Simulation summary

| compound | method | remark | result |
|---|---|---|---|
| tetragonal La₂Pd₂O₅ (100)/orthorhombic AlInN₂ (110) [wurtzite (10-10)] junction | r2SCAN+rVV10 | - | work of separation W_sep 2.21 J/m^2; shortest interatomic distance across the interface 1.76 Å; interfacial dipole energy -1.06 eV |
| distorted antiperovskite Ca₃AsN (110)/tetragonal PdSe (100) junction | r2SCAN+rVV10 | - | work of separation W_sep 1.68 J/m^2; shortest interatomic distance across the interface 2.05 Å; interfacial dipole energy -2.68 eV |
| hexagonal WC (101̄1)/orthorhombic MgB₄ (100) junction | r2SCAN+rVV10 | this method failed a lab check: work of separation | work of separation W_sep 3.42 J/m^2 |
| Y₅Si₃ in contact with Si (100), with Sn segregation | DFT (r2SCAN) | - | interfacial energy per unit area (γ_int) 0.22 J/m^2 |
| P4/mmm CoPt(001) on Fm-3m GeTe(100) | r2SCAN+rVV10 | this method failed a lab check: work of separation | work of separation W_sep 2.18 J/m^2 |
| cubic V₃Ge (100)/orthorhombic GeSe (100) junction | r2SCAN+rVV10 | this method failed a lab check: work of separation | work of separation W_sep 2.25 J/m^2 |
| cubic CoSi₂ (110)/orthorhombic Ca₂Ga₂O₅ (010) junction | r2SCAN+rVV10 | - | shortest interatomic distance across the interface 1.73 Å; interfacial dipole energy 0.94 eV |
| P-4m2 CdZnTe2(100) [zincblende (110)] on P42/mnm MgF2(110) | r2SCAN+rVV10 | - | work of separation W_sep 0.58 J/m^2; shortest interatomic distance across the interface 2.39 Å; interfacial dipole energy -0.42 eV |